{"formula": "theta-aluminium oxide", "sg": "C2/m", "xc": "PBE+D3", "remark": "doubtful: it includes the strain energy of another functional's geometry", "heat of formation [eV atom⁻¹]": -3.09, "experimental value": "Al2O3 (phase not stated): formation enthalpy -1676 kJ/mol (298 K)"}
{"formula": "As1 P1 Ta1(100) slab", "sg": "C2/m", "case": "8.0 Å film", "xc": "PBEsol", "WF [eV]": 4.99}
{"formula": "B4 N3 P1", "sg": "R3̄m", "case": "2D sheet, 5 layers", "xc": "PBE+D3(BJ)", "cleavage energy Ecl [J/m^2]": 0.32}
{"formula": "WSSe", "sg": "R3m", "case": "sheet, 3 layers", "xc": "PBE+D3(BJ)", "electron effective mass m* [m0]": 0.65}